Computed values

AlSc₃GeO₈ (Cm); GGA-PBEsol (remark: doubtful: the cell and its end members may not have kept one structure); energy of mixing from Al4GeO8 and Sc4GeO8 in the C2/m structure: 49.99 meV/atom